Calculated properties

W(110) (clean surface), reaction [S]* + MoCp2H2 → H* + [S]MoH(C5H5)2* (MoCp2H2 = bis(cyclopentadienyl)dihydridomolybdenum) at a full inhibitor layer of butanethiol (bound by BuSH → C4H9* + S* + ½ H2; 2.7 per nm²), 1.48 nm² periodic slab model | rev-vdW-DF2//r2SCAN+rVV10 (remark: not checked against measurements; a spectator ligand has slipped on or left its metal) | transition-state energy referenced to the reactants at infinite separation: 2.21 eV | activation barrier from the adsorbed state: 2.85 eV
amorphous SiO2 with 4.1 OH per nm², reaction [C4H9O3P]H* + MoO2Cl2 → [C4H9O3P]MoO2Cl* + HCl at a full inhibitor layer of butylphosphonic acid (bound by BuPO3H2 + OH* → PC4H10O3* + H2O; 3.4 per nm²), 1.45 nm² cell | ωB97M-V//r2SCAN+rVV10 (remark: not checked against measurements; one patch of a glass that a learned potential made; the slab has a lower form) | transition-state energy referenced to the reactants at infinite separation: -0.48 eV | activation barrier from the adsorbed state: 0.46 eV
Ru(0001) (clean surface), reaction MoO2Cl2 → MoOCl* + O* + Cl* (in which further bonds part too), 1.01 nm² periodic slab model | r2SCAN+rVV10 (remark: this method missed its lab check on barriers; a higher saddle may lie on the way; the saddle may be that of another motion) | transition-state energy referenced to the reactants at infinite separation: -3.06 eV